a single gas-phase pair of neutral Au and Bi atoms (lowest electronic state found, the interaction energy over the bare nuclei's repulsion) was studied in scalar-relativistic r2SCAN (remark: not checked against measurements), where its screening function at r = 0.45 Å equals 0.0402, its screening function at r = 0.5 Å equals 0.0312, its screening function at r = 0.6 Å equals 0.0199, its screening function at r = 0.7 Å equals 0.0133, its screening function at r = 0.8 Å equals 0.00902 and its screening function at r = 0.9 Å equals 0.00622.